With r²SCAN, we obtain for an O atom (bonded to 2 Ga; 3.90 Å from the defect) at an O vacancy holding one H (charge +1; as H on metal; the missing O was bonded to 4 Ga; nearest metals Ga at 1.9 Å, Ga at 2.1 Å, Ga at 2.5 Å, Ga at 2.7 Å and Ga at 3.0 Å) in amorphous In-Ga oxide (In:Ga = 1:5) (remark: not checked against measurements; a learned potential made the glass; the structure isn't a minimum in HSE06; includes a lasting rearrangement of the glass; without the cell's charged background, about 0.2 eV higher per unit of positive charge; with the core hole its sign may differ) an O 1s binding energy shift in the initial-state approximation, relative to the O mean in the pristine film of -1.03 eV and an initial-state oxygen 1s core-electron binding energy minus that of the same atom without the defect of -0.01 eV. With r²SCAN, we obtain for an O atom (neighbours Ga at 1.84 Å (which has 4 O), Ga at 1.89 Å (4 O), Zn at 2.01 Å (5 O)) in amorphous 1:3:6 indium-gallium-zinc oxide (quenched, defect-free, sample ID 5) (remark: not checked against measurements; a learned potential made the glass) an O 1s binding energy shift in the initial-state approximation, relative to the O mean in the pristine film of 0.18 eV. With r²SCAN, we obtain for an O atom (bonded to 2 In and 1 Ga; 2.95 Å from the defect) at an O vacancy (charge 0; the missing O was bonded to 3 In and 1 Ga; nearest metals In at 1.7 Å, Ga at 1.8 Å, In at 2.2 Å, In at 2.6 Å and Ga at 3.0 Å) in amorphous In-Ga oxide (In:Ga = 1:1) (remark: not checked against measurements; a learned potential made the glass; with the core hole its sign may differ) an O 1s binding energy shift in the initial-state approximation, relative to the O mean in the pristine film of -0.31 eV and an initial-state oxygen 1s core-electron binding energy minus that of the same atom without the defect of -0.14 eV. Calculations on an O atom (bonded to 1 In and 2 Ga; 2.67 Å from the defect) at interstitial H (charge -1; as H on metal; nearest metals Ga at 1.7 Å, In at 2.2 Å, In at 2.8 Å, Ga at 2.9 Å and Ga at 3.1 Å) in a-In-Ga-O (cation ratio In:Ga = 2:1) with r²SCAN (remark: not checked against measurements; a learned potential made the glass; the structure isn't a minimum in HSE06; usually not the lowest form at this charge; without the cell's charged background, about 0.2 eV higher per unit of positive charge; with the core hole its sign may differ) yield an O 1s binding energy shift in the initial-state approximation, relative to the O mean in the pristine film of -0.12 eV and an initial-state oxygen 1s core-electron binding energy minus that of the same atom without the defect of -0.24 eV. Calculations on an O atom (bonded to 3 Ga; 3.13 Å from the defect) at an O vacancy (charge 0; the missing O was bonded to 2 In and 2 Ga; nearest metals In at 1.8 Å, Ga at 2.1 Å, Ga at 2.1 Å, In at 2.6 Å and Ga at 3.3 Å) in a-In-Ga-O (cation ratio In:Ga = 1:2) with r²SCAN (remark: not checked against measurements; a learned potential made the glass; with the core hole its sign may differ) yield an O 1s binding energy shift in the initial-state approximation, relative to the O mean in the pristine film of 0.48 eV and an initial-state oxygen 1s core-electron binding energy minus that of the same atom without the defect of 0.28 eV. With r²SCAN, we obtain for an O atom (bonded to 2 In and 2 Zn; 3.63 Å from the defect) at interstitial H (charge +1; as a hydroxyl; nearest metals In at 2.6 Å, In at 2.7 Å, In at 2.8 Å, In at 2.9 Å and In at 3.1 Å) in a-In-Zn-O (cation ratio In:Zn = 5:1) (remark: not checked against measurements; a learned potential made the glass; without the cell's charged background, about 0.2 eV higher per unit of positive charge; with the core hole its sign may differ) an O 1s binding energy shift in the initial-state approximation, relative to the O mean in the pristine film of 0.46 eV and an initial-state oxygen 1s core-electron binding energy minus that of the same atom without the defect of 0.13 eV. Calculations on an O atom (bonded to 3 In and 1 Zn; 3.58 Å from the defect) at an O vacancy holding one H (charge -1; as H on metal; the missing O was bonded to 1 In, 1 Ga and 1 Zn; nearest metals In at 1.8 Å, Zn at 2.1 Å, Ga at 2.3 Å, In at 3.2 Å and In at 3.3 Å) in amorphous 2:3:1 indium-gallium-zinc oxide with r²SCAN (remark: not checked against measurements; a learned potential made the glass; it may ionize in a larger cell; metals trap two of the electrons, and in HSE06 such forms are almost never as stable as charge +1; includes a lasting rearrangement of the glass; without the cell's charged background, about 0.2 eV higher per unit of positive charge; with the core hole its sign may differ) yield an O 1s binding energy shift in the initial-state approximation, relative to the O mean in the pristine film of 0.08 eV and an initial-state oxygen 1s core-electron binding energy minus that of the same atom without the defect of -0.41 eV. Calculations on an O atom (bonded to 2 Ga and 1 Zn; to 2 Ga without the defect; 3.38 Å from the defect) at an O vacancy (charge +2; the missing O was bonded to 2 Ga and 1 Zn; nearest metals Ga at 2.0 Å, Ga at 2.4 Å, Zn at 2.9 Å, Ga at 3.0 Å and Zn at 3.7 Å) in a-Ga-Zn-O (cation ratio Ga:Zn = 2:1) with r²SCAN (remark: not checked against measurements; a learned potential made the glass; includes a lasting rearrangement of the glass; without the cell's charged background, about 0.2 eV higher per unit of positive charge; with the core hole its sign may differ) yield an O 1s binding energy shift in the initial-state approximation, relative to the O mean in the pristine film of 0.20 eV and an initial-state oxygen 1s core-electron binding energy minus that of the same atom without the defect of 0.86 eV. With r²SCAN, we obtain for an O atom (bonded to 3 Ga; 3.23 Å from the defect) at an O vacancy with one H 3.0 Å away (charge -1; as H on metal; the missing O was bonded to 3 Ga; the metals nearest to the vacant site are Ga at 1.0 Å, Ga at 1.8 Å, Ga at 2.5 Å, Ga at 3.0 Å and Ga at 3.2 Å) in amorphous Ga2O3 (remark: not checked against measurements; a learned potential made the glass; metals trap two of the electrons; includes a lasting rearrangement of the glass; without the cell's charged background, about 0.2 eV higher per unit of positive charge; with the core hole its sign may differ) an O 1s binding energy shift in the initial-state approximation, relative to the O mean in the pristine film of -0.17 eV and an initial-state oxygen 1s core-electron binding energy minus that of the same atom without the defect of -0.04 eV.